First-principles data

According to transition-state theory on optB88-vdW//r²SCAN+rVV10, the reaction O-H* + MoOCl4 → O-MoCl4(OH)* on methylated amorphous SiO2 (a model of SiOCH), with 2.8 Si-CH3 and 1.4 OH per nm² (1.45 nm² cell, gas at 10 Pa) (remark: r2SCAN+rVV10 missed its lab check on sticking probabilities; one patch of a glass that a learned potential made; the product can fall back, so it assumes a further step that takes 1 s; the slab may have a lower form; with estimated vibrations) has a log10 of the net rate per site in s⁻¹ at 150 °C, ignoring competing reactions of -12.2, a log10 of the net rate per site in s⁻¹ at 250 °C, ignoring competing reactions of -12.5, a log10 of the net rate per site in s⁻¹ at 350 °C, ignoring competing reactions of -12.8 and a log10 of the net rate per site in s⁻¹ at 450 °C, ignoring competing reactions of -12.9.